With HSE06, we obtain for Cs2Ni3PdF12 (R-3m) a theoretical energy band gap of 1.83 eV. Calculations on cubic CuIr₇ (Fm3̄m) with r2SCAN yield a theoretical energy band gap of 0.00 eV. With HSE06, we obtain for monoclinic TbCe₂Cs₃S₆ (C2/m) (remark: 4f levels left out) a theoretical energy band gap of 2.86 eV. Calculations on trigonal FeWP₈ (P3̄1c) with HSE06 yield a theoretical energy band gap of 0.00 eV. With HSE06, we obtain for NiAl2Cl8 (C2/c) a theoretical energy band gap of 4.34 eV. With r²SCAN+U, we obtain for monoclinic NpIn₂Br₆ (P2₁/c) a theoretical energy band gap of 1.35 eV. With HSE06, we obtain for tetragonal IrTcYbSi₂ (I4̄m2) a theoretical energy band gap of 0.00 eV. With HSE06, we obtain for orthorhombic SnTl₂O₃ (Pnma) a theoretical energy band gap of 1.76 eV. With HSE06, we obtain for monoclinic BaGeTe₃ (C2/m) a theoretical energy band gap of 1.00 eV. Calculations on monoclinic Tl₂Po₅ (C2/m) with r²SCAN+rVV10 yield a theoretical energy band gap of 0.00 eV. Calculations on tetragonal Ho₄Si₂O₇S₃ (I4₁/amd) with HSE06 (remark: 4f levels left out) yield a theoretical energy band gap of 3.62 eV. With r2SCAN, we obtain for orthorhombic TiAlMgS₄ (Imma) a theoretical energy band gap of 0.09 eV.